Simulation summary

gas-phase dissociation SnMe3Ph → SnMe3 + Ph | r2SCAN-D4//ωB97X-D3(BJ) (remark: not checked against measurements) | ΔE_diss(0 K) 3.10 eV
rutile SnO2 [P42/mnm], interstitial Cl | DFT (r2SCAN) | Bader charge on Cl for defect charge state q = +3 0.91 e | Bader charge on Cl for defect charge state q = +1 0.04 e | Bader charge on Cl for defect charge state q = -1 -0.67 e
amorphous indium gallium zinc oxide with an atomic ratio of In:Ga:Zn = 2:2:1, O atom (of a hydroxyl; neighbours In at 2.08 Å (which has 5 O), In at 2.13 Å (6 O); H at 0.991 Å; 0.99 Å from the defect) at interstitial H (charge -1; as a hydroxyl; nearest metals Ga at 2.4 Å, In at 2.6 Å, In at 2.6 Å, In at 2.6 Å and In at 2.9 Å) | LAK on r2SCAN geometries (remark: such values missed their lab check; a learned potential made the glass; it may ionize in a larger cell; metals trap two of the electrons, and in HSE06 such forms are almost never as stable as charge +1) | ¹⁷O NMR quadrupolar coupling parameter C_Q 5.72 MHz | EFG tensor asymmetry 0.72
IrCl2(ad) + H(ad) → IrCl(ad) + HCl(ad) on IrSi(011) (Si termination, b < a < c) | harmonic transition-state theory on rev-vdW-DF2 (remark: this method missed its lab check on barriers) | log10 of the forward rate constant in site⁻¹ s⁻¹ at 200 °C and unit coverages 1.8 | log10 of the forward rate constant in site⁻¹ s⁻¹ at 300 °C and unit coverages 3.8 | log10 of the forward rate constant in site⁻¹ s⁻¹ at 400 °C and unit coverages 5.3 | log10(k_rev/s⁻¹) at 300 °C, per site at unit coverages 10.0